Calculated properties

ZrTaC2 (No. 166)
functional: r2SCAN
shear modulus μ: 209 GPa
Young's modulus: 503 GPa

Mo3Hf/alumina interface
functional: r2SCAN
remark: a learned potential made the glass
Φm,vac (separated metal slab): 3.66 eV
work of adhesion Wad for rigid separation: 2.87 J m-2

yttrium diboride (10-10) grown on Ba4Ta2O9(0001)
functional: r²SCAN+rVV10
remark: this method failed a lab check: work of separation
work of separation per unit area: 0.906 J m-2

BaCu2O2(001) grown on InGaP2(001) [zincblende (100)]
functional: r²SCAN+rVV10
work of separation per unit area: 1.75 J m-2
minimum atom–atom distance between film and substrate: 2.19 Å
interfacial dipole shift: -1.93 eV

I41/amd NbBO4(110) on P-4m2 Si3Ge(210) [diamond structure (310)]
functional: r²SCAN+rVV10
work of separation per unit area: 1.29 J m-2
minimum atom–atom distance between film and substrate: 1.67 Å
interfacial dipole shift: 0.447 eV

TiN(001) on HfO2(101) (tetragonal zirconia structure)
functional: r²SCAN+rVV10 with HSE06 band edges
Schottky barrier to the conduction band: 1.60 eV
experiment: TiN on HfO2: Schottky barrier for electrons = 2.55 eV (film, thick HfO2 on thin SiO2, zero-field extrapolation, internal photoemission)

AlLu/hafnium oxide interface
functional: r²SCAN with HSE06 band edges
remark: a learned potential made the glass; doubtful
Schottky barrier to the valence band: 4.54 eV

PrRu2Ge2(001) surface (No. 139)
functional: r2SCAN
surface energy σ: 1.2 J m-2

Y4C5(110) grown on magnesium fluoride (110)
functional: r²SCAN+rVV10
minimum atom–atom distance between film and substrate: 2.27 Å
interfacial dipole shift: -0.0848 eV

AlGaN2(010) [wurtzite (10-10)] grown on scandium oxide (100)
functional: r²SCAN+rVV10
work of separation per unit area: 1.40 J m-2
minimum atom–atom distance between film and substrate: 1.90 Å
interfacial dipole shift: 1.56 eV

P-6m2 InSe(0001) on Pmc21 ScAlN2(010) [wurtzite (10-10)]
functional: r²SCAN+rVV10
work of separation per unit area: 0.631 J m-2
minimum atom–atom distance between film and substrate: 3.04 Å
interfacial dipole shift: 0.631 eV

SrTl(111) grown on Ge2As2Te5(0001)
functional: r²SCAN+rVV10
minimum atom–atom distance between film and substrate: 2.97 Å
interfacial dipole shift: -1.15 eV